Calculated properties

| Formula | Case | Theory | Remark | Bader charge on Ga [e] | Q_Bader(ligands, total) [e] | Outward relaxation of the Ga atom [Å] | Shortest surface bond of the Ga atom [Å] | Number of surface bonds retained by the Ga atom |
|---|---|---|---|---|---|---|---|---|
| fivefold site of GaF3(01-12) | top Ga atom (originally bonded to 5 F) carrying 2 tfac (the surface has 2 F fewer; tfac = trifluoroacetylacetonate), 2.01 nm^2 surface supercell | r2SCAN+rVV10 | a state may be metastable | 2.22 | -1.25 | 0.33 | 1.87 | 4 |